Computed values

Ge2Sn3SiC6 [P1] | r2SCAN meta-GGA (remark: doubtful: the cell and its end members may not have kept one structure) | energy of mixing from GeSi2C3 and GeSn2C3 in the Cm structure 110.8 meV/atom